Calculated properties

Calculations on the ligand transfer F* + SiBr(CH3)3 → Br* + SiF(CH3)3, which hands Br to a top Li atom (originally bonded to 5 F) on LiF(100) (1.18 nm² cell) with r²SCAN+rVV10 (remark: the product has a lower form) yield a new bromine–lithium bond length in the product of 2.47 Å.